First-principles data

crystal; space group; case; method; density of states N(E) averaged over approximately E_F ± 0.4 eV [states/eV per atom]
L21 NbRu2Al; -; substitutional Ca on the Nb site, 1 out of 8; DFT-HSE06; 0.391
Sc3ZrSb2; P-4m2; -; DFT-HSE06; 0.544
rhombohedral CaSn2; R-3m, #166; substitutional Cd on the Sn site (6-fold site), 1 out of 16; DFT-PBEsol; 0.196
monoclinic Ag3TeS3; P2_1/m, #11; -; MS-B86bl; 0.215